First-principles data

Ru impurity in Nb1 Si2 in P6222, no. 180 (rich limits set by the pure elements or spontaneous vacancies, ignoring other compounds) was studied in r2SCAN (remark: this method missed its lab check; this route is in doubt), where its Nb-rich equilibrium activation enthalpy of diffusion via V_Nb, with its most stable site as the zero of energy equals 8.76 eV and its activation energy for Nb-vacancy-mediated diffusion at equilibrium under Si-rich conditions, referenced to the most stable site equals 7.15 eV.